## orthorhombic Sr<sub>2</sub>In<sub>2</sub>O<sub>5</sub> (100) covered by cubic ScAl<sub>3</sub> (110)
r²SCAN+rVV10 with HSE06 band edges results
remark: this method failed a lab check: a barrier's change between two metals on one substrate
Schottky barrier height for electrons: 0.339 eV
Schottky barrier height for holes: 1.96 eV

## cubic TbNiSb (100) on top of tetragonal NaMgAs (001)
r²SCAN+rVV10 with HSE06 band edges results
remark: 4f levels left out
VBM of TbNiSb relative to NaMgAs: 1.72 eV
CBM of TbNiSb relative to NaMgAs: 0.415 eV

## rock-salt LiF (100) on top of tetragonal AgLaOS (001), lattice match 2
r²SCAN+rVV10 with HSE06 band edges results
VBM of LiF relative to AgLaOS: -5.36 eV
CBM of LiF relative to AgLaOS: 4.09 eV

## R-3c Al2O3(01-12) on Pbca HfO2(001)
r²SCAN+rVV10 with HSE06 band edges results
VBM of Al<sub>2</sub>O<sub>3</sub> relative to HfO<sub>2</sub>: -0.282 eV
CBM of Al<sub>2</sub>O<sub>3</sub> relative to HfO<sub>2</sub>: 1.90 eV

## ZrGe<sub>2</sub> on a CdSe (10-10) substrate
r2SCAN results
interfacial energy σ: -0.246 J m⁻²

## PbO/HfS<sub>2</sub> vdW heterojunction
r²SCAN+rVV10 results
remark: unreliable, as it has next to no gap
interface binding energy: 12.8 meV/Å^2
d<sub>int</sub>: 3.47 Å
interface dipole potential step: -0.452 eV

## Ag on InGaP2(001)
r²SCAN with HSE06 band edges results
remark: this method failed a lab check: a barrier's change between two contacts on one III–V crystal; this method failed a lab check: a barrier's change between two nitrides or other such compounds on Si or Ge
Schottky barrier height for electrons: 0.919 eV
Schottky barrier height for holes: 0.814 eV

## F-43m CdSe(100) on P4/nmm SnO(001)
r²SCAN+rVV10 with HSE06 band edges results
VBM of CdSe relative to SnO: -0.585 eV
CBM of CdSe relative to SnO: 0.564 eV

## fcc Au (111)/hexagonal perovskite Ba<sub>5</sub>Nb<sub>4</sub>O<sub>15</sub> (0001) interface
r²SCAN+rVV10 results
shortest distance across the interface: 3.06 Å
interfacial dipole energy: 1.66 eV

## Ruddlesden–Popper Ba<sub>3</sub>Sn<sub>2</sub>O<sub>7</sub>
HSE06 results
calculated smallest direct band-gap energy E<sub>g</sub>,dir: 3.87 eV
calculated band-gap energy (incl. SOC): 3.54 eV

## HfSnO<sub>4</sub> [P2/c, monoclinic]
HSE06 results
calculated band-gap energy: 5.2 eV

## orthorhombic PdSi (011)/hexagonal InN (10-10) interface
r²SCAN+rVV10 results
shortest distance across the interface: 1.74 Å
interfacial dipole energy: 0.371 eV

## P4/nmm NdSF(001) on Fd-3m Si(110), fit 3
r²SCAN+rVV10 results
work of separation per unit area: 1.10 J m⁻²
shortest distance across the interface: 2.22 Å
interfacial dipole energy: -0.707 eV

## tetragonal Sn (100)/hexagonal CuS (0001) interface
r²SCAN+rVV10 results
shortest distance across the interface: 2.67 Å

## GaSe (0001) (P6<sub>3</sub>/mmc) on top of cubic AlP (111)A
r²SCAN+rVV10 with HSE06 band edges results
VBM of GaSe relative to AlP: -0.755 eV
CBM of GaSe relative to AlP: -1.23 eV

## rhombohedral BaTiF<sub>6</sub> (10-10) on top of orthorhombic Y<sub>3</sub>TaO<sub>7</sub> (010)
r²SCAN+rVV10 with HSE06 band edges results
VBM of BaTiF<sub>6</sub> relative to Y<sub>3</sub>TaO<sub>7</sub>: -3.88 eV
CBM of BaTiF<sub>6</sub> relative to Y<sub>3</sub>TaO<sub>7</sub>: -2.31 eV

## Cmc21 Sr2Nb2O7(010) on Pbca PdSe2(001)
r²SCAN+rVV10 results
work of separation per unit area: 0.373 J m⁻²
shortest distance across the interface: 2.99 Å
interfacial dipole energy: 0.116 eV

## bcc Na (111)/trigonal Sb<sub>2</sub>Te (0001) interface
r²SCAN+rVV10 results
work of separation per unit area: 1.02 J m⁻²
shortest distance across the interface: 2.93 Å
contact potential difference Φ(Na) − Φ(Sb<sub>2</sub>Te): -1.78 eV

## trigonal HfTe<sub>2</sub> (0001)/rhombohedral SrCN<sub>2</sub> (01-12) interface
r²SCAN+rVV10 results
remark: this method failed a lab check: work of separation
work of separation per unit area: 0.302 J m⁻²

## rhombohedral AlF<sub>3</sub> (01-12) on top of hexagonal CdS (11-20)
r²SCAN+rVV10 with HSE06 band edges results
VBM of AlF<sub>3</sub> relative to CdS: -4.91 eV
CBM of AlF<sub>3</sub> relative to CdS: 3.64 eV

## tetragonal Sr<sub>2</sub>TiO<sub>4</sub> (001)/tetragonal BaTiO<sub>3</sub> (100) interface
r²SCAN+rVV10 results
work of separation per unit area: 3.09 J m⁻²
shortest distance across the interface: 1.92 Å
interfacial dipole energy: -2.82 eV

## tetragonal Ta<sub>5</sub>Ge<sub>3</sub> (110)/hexagonal Mg (10-11) interface
r²SCAN+rVV10 results
work of separation per unit area: 2.34 J m⁻²
shortest distance across the interface: 2.69 Å
contact potential difference Φ(Ta<sub>5</sub>Ge<sub>3</sub>) − Φ(Mg): 0.244 eV

## F-43m TiPtGe(110) on Pm-3m LaAlO3(110)
r²SCAN+rVV10 results
work of separation per unit area: 2.03 J m⁻²
shortest distance across the interface: 1.84 Å
interfacial dipole energy: 0.490 eV

## orthorhombic Ag<sub>3</sub>Sn (100)/monoclinic Cu<sub>2</sub>SiSe<sub>3</sub> (010) interface
r²SCAN+rVV10 results
remark: this method failed a lab check: work of separation
work of separation per unit area: 0.937 J m⁻²

## monoclinic HfO<sub>2</sub> (10-1) on top of zinc-blende ZnTe (110)
r²SCAN+rVV10 with HSE06 band edges results
VBM of HfO<sub>2</sub> relative to ZnTe: -2.87 eV
CBM of HfO<sub>2</sub> relative to ZnTe: 0.758 eV

## Fm-3m CaF2(111) on R-3m RbTmS2(0001)
r²SCAN+rVV10 results
work of separation per unit area: 0.205 J m⁻²
shortest distance across the interface: 3.09 Å
interfacial dipole energy: 0.439 eV

## Pt(001) on HfO2(−111) (baddeleyite structure)
r²SCAN+rVV10 results
metal–substrate distance: 1.58 Å

## fcc Ag (100)/orthorhombic Y<sub>3</sub>GaO<sub>6</sub> (110) interface
r²SCAN+rVV10 results
remark: this method failed a lab check: work of separation
work of separation per unit area: 0.844 J m⁻²

## Fm-3m Al(111) on Fd-3m La2Zr2O7(110), fit 2
r²SCAN+rVV10 results
remark: this method failed a lab check: work of separation
work of separation per unit area: 0.744 J m⁻²

## LaTc2Ge2 [C2/m]
r2SCAN results
density: 8.24 g/cm^3
signed distance to the hull of all other phases (positive above): -8 meV/atom
cohesive energy per atom: 5.41 eV per atom
N(E<sub>F</sub>): 0.43 per eV per atom

## SnS/SnSe<sub>2</sub> vdW heterojunction
r²SCAN+rVV10 with HSE06 band edges results
remark: unreliable, as it has next to no gap
CBM of SnS relative to SnSe<sub>2</sub>: 1.51 eV

## P63/mmc MoS2(0001) on R-3c Al2O3(0001)
r²SCAN+rVV10 results
work of separation per unit area: 0.473 J m⁻²
shortest distance across the interface: 2.79 Å
interfacial dipole energy: -0.600 eV